{"compound": "CrV4Te4", "space_group": "I4/m", "method": "PBEsol+DMFT", "maximum long-time d-shell magnetic moment in the paramagnetic phase [Bohr magnetons]": 0.233, "max. instantaneous d moment [Bohr magnetons]": 1.851}
{"compound": "CoPdO2 delafossite", "method": "AM05", "density of states within about 0.4 eV of the Fermi energy [states/eV per atom]": 0.418}
{"compound": "Pb3Mg2S3Se2", "space_group": "Cm", "system": "neutral Pb vacancy (V_Pb) (site 2 of 3), 30 atoms per supercell", "method": "r²SCAN", "average outward breathing displacement of the defect's nearest neighbours [Å]": 0.071, "largest atomic shift in the host crystal [Å]": 0.127}
{"compound": "AlY3(111)", "space_group": "Pm-3m", "system": "5.4 Å slab", "method": "PET-OMat-S (machine-learned potential)", "surface energy per unit area [J m⁻²]": 0.90}
{"compound": "A15 Mo3Si", "space_group": "Pm-3n", "system": "Au substituting for Si, 1 in 8", "method": "WC", "density of states within about 0.4 eV of the Fermi energy [states/eV per atom]": 0.489}
{"compound": "CuNi2Co", "space_group": "P4/mmm", "system": "Pd-on-Cu substitution (Pd_Cu), substitution level 1/8", "method": "r²SCAN", "density of states within about 0.4 eV of the Fermi energy [states/eV per atom]": 0.843, "spin polarization around the Fermi energy [%]": -65.54, "net spin magnetisation per cell [Bohr magnetons]": 25.14, "largest on-site spin moment [Bohr magnetons]": 2.026}
{"compound": "Zr2La2O7 pyrochlore", "system": "Eu-on-La substitution (Eu_La), substitution level 1/8", "method": "HSE", "remark": "doubtful", "calculated largest gap near EF [eV]": 3.160}
{"compound": "Ga4Ag8Sr", "space_group": "C2/m", "system": "neutral Ga vacancy (V_Ga), 26 atoms per supercell", "method": "GGA-PBEsol", "density of states within about 0.4 eV of the Fermi energy [states/eV per atom]": 0.338}
{"compound": "MgZr6Al", "space_group": "P4/mmm", "system": "In substituting for Mg, 1 in 4", "method": "GGA-PBEsol", "ΔE_sub [eV]": -1.32}
{"compound": "AlTi3(001)", "space_group": "Pmmn", "system": "10.1 Å slab", "method": "r²SCAN", "surface energy per unit area [J m⁻²]": 2.21}
{"compound": "InAu(10-10)", "space_group": "P63/mmc", "system": "7.4 Å slab", "method": "r²SCAN", "remark": "doubtful", "density of states within about 0.2 eV of the Fermi energy [states/eV per atom]": 0.470}
{"compound": "Y8As3PS3", "space_group": "R-3m", "system": "neutral P-on-S antisite defect (P_S), 30 atoms per supercell", "method": "HISS", "density of states within about 0.4 eV of the Fermi energy [states/eV per atom]": 0.305}